Computed values

Task: estimate the r2SCAN-D4/SMD//B3LYP-D4 result for the reaction in water of the HF2⁻ anion with the silicon nitride model compound Si(NH2)3-NHSiH3 to break the Si–N bond (extra explicit waters: 3, etchant: 1 M, mechanism: associative) (remark: this method missed its lab check; the change with temperature is unreliable; probably overstates the barrier, as another protonated group would leave first; ωB97M-V's Si-N barriers are far below those from measured etch rates).
Answer: decadic logarithm of the Eyring–Polanyi rate per bond in s⁻¹ at 80 °C with etchant at 1 mol dm⁻³ 4.3

Task: estimate the DD-r2SCAN result for scandium on a lattice site (Sc(C)) in carbon [Fd-3m] (lowest-energy configuration for each charge state) (remark: the spin is unsure).
Answer: P_min (q = +1, EF at VBM), lowest principal value of the elastic dipole tensor Pij (P > 0 for expansion) 26.4 eV, intermediate principal component of the defect elastic dipole in charge state +1, Fermi energy at the valence-band maximum, positive for a defect that expands the host 35.6 eV and highest principal component of the elastic dipole tensor, P_max (charge state +1, Fermi level at the valence band maximum, positive for expansion of the host) 51.7 eV

Task: estimate the ωB97M-V//r2SCAN+rVV10 result for SiH(NMe2)3 adsorbed on bare α-quartz SiO2(0001), closed by siloxane bridges (coverage 0.70 per nm², intact) (remark: not checked against measurements).
Answer: adsorption energy (negative if bound) -0.61 eV

Q: What does HSE06 on r2SCAN geometries give for an O atom (bonded to 2 In and 1 Zn; 3.58 Å from the defect) at an O vacancy holding one H (charge +1; as H on metal; the missing O was bonded to 1 Ga and 2 Zn; nearest metals Zn at 1.7 Å, Zn at 1.8 Å, Ga at 2.6 Å, Zn at 3.1 Å and Ga at 3.2 Å) in amorphous In-Ga-Zn-O (In:Ga:Zn = 1:1:2) (remark: such values missed their lab check; a learned potential made the glass)?
A: The ¹⁷O quadrupole coupling constant (C_Q) is 5.49 MHz.

Q: What does rev-vdW-DF2 give for the SiF/W(110) adsorption system (remark: this method missed its lab check)?
A: The ΔEf (vs. HF(g), SiH4(g), H2(g)) is -2.79 eV.

Task: estimate the r2SCAN+rVV10 result for the reaction O-H* + Hf(NMe2)4 → O-Hf(NMe2)3* + HNMe2 (Hf(NMe2)4 = tetrakis(dimethylamido)hafnium) at a full inhibitor layer of trichloro(propyl)silane (bound by Si(nPr)Cl3 + H* → SiC3H7Cl2* + HCl; 2.5 per nm²) on a-HfO2 slab with 6.7 surface OH per nm² (surface cell area 1.19 nm²) (remark: not checked against measurements; a surface atom is drawn up, over an unknown barrier; one patch of a glass that a learned potential made; other bonds change too).
Answer: ΔE, separated reactants → adsorbed products -0.78 eV

Task: estimate the a mean-field microkinetic model on optB88-vdW//rev-vdW-DF2 (worse than guessing on published processes) result for plasma-free ALD of Ru metal on Ru(0001) with 1,1'-diethylruthenocene and (CH3)2NNH2 (doses: 10 Pa for 2 s then 100 Pa for 10 s, with 5 s purges) (remark: this model missed its lab check; the model has no sink for the precursor's carbon, so any that stays limits growth; no growth of Ru, with solid C favoured; that may be false, as this functional puts deposition too far uphill).
Answer: net Ru growth per cycle at 100 °C 0.00 atoms/nm², net Ru growth per cycle at 200 °C 0.00 atoms/nm², net Ru growth per cycle at 300 °C 0.00 atoms/nm² and net Ru growth per cycle at 400 °C 0.019 atoms/nm²

Task: estimate the hybrid DFT (HSE06) result for Pd2YSi [Pnma] (r²SCAN geometry, cell setting with c < b < a).
Answer: ballistic conductance per unit area across the (111) plane 0.230 ×10¹⁵ S/m²

Q: What does r2SCAN with HSE06 band edges give for a copper interstitial defect (Cu(i)) in YAG (YAG) (best-case growth conditions for incorporation, μ_Cu = 0 eV with the elemental standard state as zero) (remark: a lower state may be missing; an unsure finite-size correction; not checked against measurements)?
A: The defect formation energy of the +3 charge state for EF at the valence band edge is -1.94 eV.

Task: estimate the binary-encounter-Bethe (BEB) theory on Hartree-Fock orbitals with an ωB97M-V threshold result for gaseous InH3(NCMe) (name: (acetonitrile)trihydridoindium) (remark: not checked against measurements).
Answer: total electron-impact ionization cross section at 10 eV 0.228 Å², total electron-impact ionization cross section at 12 eV 1.07 Å², total electron-impact ionization cross section at 15 eV 2.36 Å², total electron-impact ionization cross section at 20 eV 4.63 Å², total electron-impact ionization cross section at 30 eV 7.98 Å² and total electron-impact ionization cross section at 50 eV 10.8 Å²

Task: estimate the DFT-PBEsol result for a single Co adatom at an A step (with a square microfacet) of Cu(111) (remark: the same calculation in r2SCAN+rVV10 missed its lab check on metal adatoms).
Answer: adsorption energy at the step foot, relative to the free atom (negative = bound) -4.219 eV

Task: estimate the hybrid DFT (HSE06) result for the boron–vacancy complex (B(Si)–V(Ge)) in zincblende SiGe (ordered alloy, total magnetic moment 0 μB for q = -1 and 1 μB for q = -2) (remark: the same atoms are lower as another defect; the spin is unsure; the pair isn't bound at some charges; such energies were too low in their lab check).
Answer: vertical excitation energy from the defect level to the CBM, initial charge state -2 0.32 eV and Eem for hole capture at q = -2 (vertical, if radiative) 0.77 eV

Q: What does ωB97M-V//ωB97X-D3(BJ) give for the gas-phase dissociation SiCl3(dmae) → SiCl2(dmae) + Cl (dmae: 2-dimethylaminoethoxo) (remark: not checked against measurements)?
A: The bond cleavage energy at 0 K is 4.61 eV.

Task: estimate the PBEsol on HSE06 geometries result for a carbon dopant on an oxygen site (C(O)) in HZO [Pc] (polar orthorhombic phase, Hf and Zr in alternate (001) planes, charge +1, spin 1/2, on the O site with 2 Hf and 2 Zr at a mean 2.19 Å, about C1 symmetry, nucleus: O with 1 C at 1.43 Å, 2 Zr at 2.14 to 2.17 Å and 2 Hf at 2.72 to 2.75 Å, 1.43 Å from the atom with the most spin) (remark: this charge is never the stable one).
Answer: isotropic ¹⁷O HFCC -5.43 MHz, anisotropic ¹⁷O hyperfine coupling constant b (A∥ = a + 2b) -18.9 MHz, CQ(¹⁷O) -7.16 MHz and Voronoi atomic spin population ρ 0.114 electrons

Q: What does ωB97M-V//ωB97X-D3(BJ) give for the gas-phase dissociative electron attachment e⁻ + IrO(OH)2 → Ir(OH)2⁻ + O (remark: not checked against measurements)?
A: The 0 K thermochemical limit for the reaction is 2.72 eV.

Task: estimate the ωB97M-V//ωB97X-D3(BJ) result for gaseous MoCpBr2⁺ (triplet, cation of: dibromo(cyclopentadienyl)molybdenum) (remark: the singlet is spin-contaminated, so the true gap is probably about twice this).
Answer: triplet-to-singlet electronic energy change 0.27 eV

Task: estimate the ωB97M-V//ωB97X-D3(BJ) result for gaseous 1,3-C4H6 (name: 1,3-butadiene).
Answer: cation energy change on optimisation from the neutral molecule's geometry -0.20 eV

Q: What does a collision-limit estimate on ωB97M-V//PBE0-D3(BJ) with Lindemann falloff give for the gas-phase reaction NbI5 → NbI4 + I (remark: not checked against measurements; unsure, as CCSD(T) disagrees)?
A: The lg(k_upper / s⁻¹) at 300 °C, 100 Pa of N2 is 4.9.

Q: What does RPBE on r2SCAN+rVV10 geometries give for (0001)-oriented wurtzite AlN between shorted (111)-oriented iridium electrodes (8-cation-layer film, fcc Ir electrodes strained to the film's lattice, monodomain, sharp interfaces) (remark: the same calculation in HSE06 missed its lab check)?
A: The electron Schottky barrier height with polarization pointing away from the interface is 2.78 eV, the electron injection barrier at the electrode to which the polarization points is 2.99 eV, the p-type Schottky barrier with polarisation pointing away from the interface is 1.57 eV and the φBp at the interface where P points from the film into the electrode is 1.35 eV.

Q: What does DFT (LDA) give for t-ZrO2:Nd (P42/nmc) with 18.8% Nd on the cation sublattice and 4.69% charge-compensating V_O on the O sublattice (zero stress, one Zr26Nd6O61 special quasirandom structure (SQS)) (remark: not checked against measurements; the tetragonal cell is distorted, and is tetragonal only on average; nearer to cubic than to tetragonal)?
A: The ⟨ε∞⟩ is 5.35.

Q: What does PBE0-D3(BJ)//ωB97X-D3(BJ) give for the reactant complex (RC) of the protolysis WO2Cl2(g) + HCOOH(g) → WO2(HCOO)Cl(g) + HCl(g) (singlet state) (remark: not checked against measurements)?
A: The enthalpy relative to the separated reactants at 298 K is -61.5 kJ mol⁻¹.

Q: What does PBEsol (partly with r2SCAN force constants) + T-matrix give for a phosphorus dopant on an arsenic site (P(As)) in zincblende indium arsenide [F-43m] (neutral charge state) (remark: not checked against measurements; the host's gap nearly or wholly closes in this functional)?
A: The frequency of resonant phonon scattering is 2.2 THz.

Task: estimate the DFT-PBEsol result for brookite TiO2 with 1 Al for Ti and 1 V for Ti in 16 formula units (fully optimized lattice, most stable atomic arrangement found) (remark: the same calculation in r2SCAN+rVV10 missed its lab check; these methods wrongly put other TiO2 phases below rutile; the brookite cell's phonons weren't tested).
Answer: energy with the rutile phase taken as zero -35.2 meV per formula unit

Task: estimate the DFT (r2SCAN) result for the H interstitial at the coincidence-lattice interface between Al3Sc(111) and Ru(0001) (one solute per 0.87 nm² of interface, lattice-matched at 3:13 surface cells with a 16.1° twist, mismatch strain of 2.7% and 2.7% taken up by Ru) (remark: this method missed its lab check; an idealized interface, with no sites tried inside the Ru; the conductor would break within itself first).
Answer: free-surface minus interface segregation energy per solute atom (Rice-Wang, negative = embrittling), with the solute on the Ru fracture surface -0.76 eV and Δ(2γ_int), solute on the Ru fracture surface -0.14 J m-2

Task: estimate the DFT (r2SCAN) result for an arsenic interstitial defect (As(i)) in tetragonal zirconia (remark: this charge state isn't settled).
Answer: shortest As–O separation, defect charge +5 1.80 Å, shortest As–O separation, defect charge +3 1.77 Å, shortest As–O separation, defect charge +1 1.95 Å, shortest As–O separation, defect charge -2 2.33 Å and shortest As–Zr separation, defect charge -3 2.57 Å

Task: estimate the B2GP-PLYP-D3(BJ)//ωB97X-D3(BJ) result for gaseous IrF5 (name: iridium pentafluoride) (remark: not checked against measurements).
Answer: vertical electron affinity EA_v 4.44 eV, EA (adiabatic) 4.90 eV and VDE (anion) 5.19 eV

Q: What does harmonic transition-state theory on r2SCAN+rVV10//rev-vdW-DF2 give for the reaction CH3CHCH2* → CH2CHCH2* + H* on Al/Ni-terminated NiAl(110) (remark: the same calculation in rev-vdW-DF2 missed its lab check on barriers)?
A: The log10(kf/s⁻¹) at 200 °C is 3.2, the log10(kf/s⁻¹) at 300 °C is 4.9, the log10(kf/s⁻¹) at 400 °C is 6.1, the log10(k_rev/s⁻¹) at 300 °C, per site at unit coverages is 4.8 and the common logarithm of the reaction probability per molecule striking the surface from the gas at 300 °C is -7.6.

Q: What does r2SCAN+rVV10 give for one niobium atom on a free-standing graphene sheet with a 21.8° tilt boundary of 5- and 7-membered carbon rings (adsorption minimum, periodically repeated 96-atom sheet)?
A: The work function of the atom-bearing side is 3.78 eV.

Task: estimate the RPBE//rev-vdW-DF2 result for SiBr2I(ads) → SiBrI(ads) + Br(ads) on Si-terminated TaSi2(10-12).
Answer: intrinsic activation energy of the surface step, from the adsorbed reactant 0.28 eV

Q: What does r2SCAN+rVV10 give for Ca/Hf co-substituted wurtzite GaN with cation-site fractions of 4.17% Ca and 4.17% Hf (zero stress, one Ga44Ca2Hf2N48 special quasirandom structure (SQS))?
A: The Ga effective coordination number is 4.0, the mean interatomic distance from Ga to its bonded neighbors is 1.949 Å, the Ca effective coordination number is 4.0, the mean interatomic distance from Ca to its bonded neighbors is 2.243 Å, the Hf effective coordination number is 4.0 and the mean interatomic distance from Hf to its bonded neighbors is 2.039 Å.

Q: What does rev-vdW-DF2 give for SiI3OCH(CH2N(CH3)2)(CH3) adsorbed on Si-terminated NiSi2(111) (remark: this method missed its lab check on binding energies)?
A: The harmonic Gibbs free energy of adsorption at 10 Pa and 200 °C is 0.26 eV, the harmonic Gibbs free energy of adsorption at 10 Pa and 300 °C is 0.58 eV and the harmonic Gibbs free energy of adsorption at 10 Pa and 400 °C is 0.90 eV.

Q: What does ωB97M-V//ωB97X-D3(BJ) give for the gas-phase dissociation nPrNH2⁺ → CH3CH2CH2NH + H⁺ (parent molecule: propylamine) (remark: not checked against measurements)?
A: The 0 K dissociation energy is 9.00 eV.